Calculated properties

## GeSiO4 in C2221, +2% uniaxial strain along [001]
PBEsol results
maximum first-shell bond length around germanium: 1.761 Å
avg. transverse strain εT: -0.139 %

## ordered Ge0.2Si0.8C in Cm, (100) plane strained biaxially by +3%
r2SCAN results
maximum first-shell bond length around germanium: 1.980 Å
strain perpendicular to the (100) plane: -1.613 %

## CaZrNi4Ge4 in C2/m, (100) plane strained biaxially by +1%
PBEsol results
maximum first-shell bond length around germanium: 2.461 Å
strain perpendicular to the (100) plane: -1.138 %

## Ge2Bi2SeSTe3 in Cm, external pressure of 2 GPa
PBEsol results
maximum first-shell bond length around germanium: 3.081 Å
relative volume variation: -4.898 %

## Ti2GeO6 in C222
PBEsol results
maximum first-shell bond length around germanium: 1.743 Å

## ordered Sn0.125Ge0.125Si0.75 in Cm, (010) plane strained biaxially by +1.6%
PBE results
maximum first-shell bond length around germanium: 2.485 Å
strain perpendicular to the (010) plane: -0.701 %

## Pd2GeBi in Cm, uniaxial strain ε = -1% along [100]
PBE results
maximum first-shell bond length around germanium: 2.978 Å
avg. transverse strain εT: 0.421 %

## CGeSi4 in Imm2, uniaxial strain ε = +1.5% along [100]
PBEsol results
maximum first-shell bond length around germanium: 2.331 Å
avg. transverse strain εT: -0.396 %

## FeGeSi in Ima2
PBE results
maximum first-shell bond length around germanium: 2.525 Å

## GeSi2O6 in C2, (001) plane strained biaxially by -2%
PBE results
maximum first-shell bond length around germanium: 1.754 Å
strain perpendicular to the (001) plane: 0.747 %

## ordered Sn0.5Ge0.5O2 in P2/c, (001) plane strained biaxially by -2%
PBE results
maximum first-shell bond length around germanium: 1.953 Å
strain perpendicular to the (001) plane: 1.552 %

## Ga2Al2GeO8 in C2/m, uniaxial strain ε = -0.5% along [010]
PBEsol results
maximum first-shell bond length around germanium: 1.940 Å
avg. transverse strain εT: 0.147 %

## ordered Ge2.5Si0.5N4 in Pm, uniaxial strain ε = +1% along [001]
PBE results
maximum first-shell bond length around germanium: 1.894 Å
avg. transverse strain εT: -0.292 %

## TaNi3GeSi3 in Pm, +1.5% biaxial strain in the (001) plane
PBEsol results
maximum first-shell bond length around germanium: 2.945 Å
strain perpendicular to the (001) plane: -1.531 %

## Ge2N2O in Cmc21
PBE results
maximum first-shell bond length around germanium: 1.861 Å

## Ge3Si5 in Cmm2, at 6 GPa
PBE results
maximum first-shell bond length around germanium: 2.411 Å
relative volume variation: -6.386 %

## Ge5Si11 in Pm, -0.5% biaxial strain in the (001) plane
r2SCAN results
maximum first-shell bond length around germanium: 2.417 Å
strain perpendicular to the (001) plane: 0.171 %

## ZrGe3O8 in C222, (001) plane strained biaxially by +1%
PBE results
maximum first-shell bond length around germanium: 2.022 Å
strain perpendicular to the (001) plane: -1.019 %

## Ni4SiGe3 in Pm, +1% biaxial strain in the (001) plane
PBE results
maximum first-shell bond length around germanium: 2.874 Å
strain perpendicular to the (001) plane: -1.079 %

## HfGeO4 in Cmmm, (010) plane strained biaxially by -2.4%
PBEsol results
maximum first-shell bond length around germanium: 1.935 Å
strain perpendicular to the (010) plane: 0.497 %

## Pt8GeSi7 in Pm, -1% uniaxial strain along [001]
PBEsol results
maximum first-shell bond length around germanium: 2.896 Å
avg. transverse strain εT: 0.324 %

## Sn3Ge4Te7 in C2/m, (010) plane strained biaxially by -3%
r2SCAN results
maximum first-shell bond length around germanium: 3.002 Å
strain perpendicular to the (010) plane: 1.589 %

## Sn4Ge3Si5 in Cm, (100) plane strained biaxially by +3%
PBEsol results
maximum first-shell bond length around germanium: 2.700 Å
strain perpendicular to the (100) plane: -2.754 %

## PtNiGe2 in Pmc21, uniaxial strain ε = -3% along [001]
PBEsol results
maximum first-shell bond length around germanium: 2.897 Å
avg. transverse strain εT: 1.214 %